DFT results

zinc blende boron nitride, Cu interstitial, charge state -1, free-carrier scattering neglected by PBEsol (partly with r2SCAN force constants) + T-matrix and Boltzmann transport (remark: the same calculation in r2SCAN missed its lab check on dopants that give free carriers; the defect's scattering is probably a little low; rough, as it's largely extrapolated to long waves; from a small supercell, whose images affect the defect strongly) -> lattice thermal conductivity at 300 K (1e21 defects/cm³) 73.9 W/(m K)
zinc-blende GaAs (F-43m), interstitial Ni, neutral, 1e20 defects/cm³ by PBEsol (partly with r2SCAN force constants) + T-matrix and Boltzmann transport (remark: the same calculation in r2SCAN missed its lab check; rough, as an atom is too loosely held to be harmonic) -> lattice thermal conductivity at 300 K (free paths limited by boundaries to 20 nm) 4.77 W/(m K), lattice thermal conductivity at 300 K (free paths limited by boundaries to 100 nm) 8.82 W/(m K), lattice thermal conductivity at 300 K (free paths limited by boundaries to 1000 nm) 15.1 W/(m K)
zinc blende boron phosphide, H substitutional on P, charge q = 0, with off-site relaxation of H by HSE06 (partly with r2SCAN force constants) + T-matrix and Boltzmann transport (remark: the same calculation in r2SCAN missed its lab check; from a small supercell, whose images affect the defect strongly) -> lattice thermal conductivity at 300 K (1e17 defects/cm³) 532 W/(m K), lattice thermal conductivity at 300 K (1e18 defects/cm³) 504 W/(m K), lattice thermal conductivity at 300 K (1e19 defects/cm³) 367 W/(m K), lattice thermal conductivity at 300 K (1e20 defects/cm³) 159 W/(m K), lattice thermal conductivity at 300 K (1e21 defects/cm³) 51.9 W/(m K)
β-silicon carbide, Ge substitutional on C, charge state +2, 2 unpaired electrons, free-carrier scattering neglected by r2SCAN + T-matrix and Boltzmann transport (remark: this method missed its lab check on dopants that give free carriers; the defect's scattering is probably a little low; leaves out scattering by the defect's spin or reorientation; may not be converged in the phonon mesh; rough, as its electronic state depends on the k-points) -> lattice thermal conductivity at 300 K (1e17 defects/cm³) 501 W/(m K), lattice thermal conductivity at 300 K (1e18 defects/cm³) 471 W/(m K), lattice thermal conductivity at 300 K (1e19 defects/cm³) 362 W/(m K), lattice thermal conductivity at 300 K (1e20 defects/cm³) 192 W/(m K)